Calculated properties

Na3VS4 in P-421c, #114 by r2SCAN+rVV10 → first-step mass loss due to S release 12.9 %
ScInS2 in R-3m, #166 by r2SCAN+rVV10 → first-step mass loss due to S release 7.2 %
NaLa3SnS3 in Pm-3m by r2SCAN+rVV10 → first-step mass loss due to S release 4.9 %
RbCuS in P63/mmc, #194 by r²SCAN → first-step mass loss due to S release 5.9 %
Tl2ZrSnS4 in C2/c, #15 by r2SCAN+rVV10 → first-step mass loss due to S release 4.3 %
LuAcS3 in Cmcm, #63 by r²SCAN → first-step mass loss due to S release 5.1 %
Ba2P2PoS5 in P-1 by r2SCAN+rVV10 → first-step mass loss due to S release 15.9 %
Li2HfS3 in P21/m by rev-vdW-DF2 → first-step mass loss due to S release 11.1 %
AcTh2PS4 in P21/c, #14 by r2SCAN+rVV10 → first-step mass loss due to S release 1.9 %
YAcS3 in Pnma, #62 by r2SCAN+rVV10 → first-step mass loss due to S release 2.3 %
YInS2 in R-3m, #166 by r2SCAN+rVV10 → first-step mass loss due to S release 6.0 %
Rb2La3AsS4 in R-3m, #166 by r2SCAN+rVV10 → first-step mass loss due to S release 2.0 %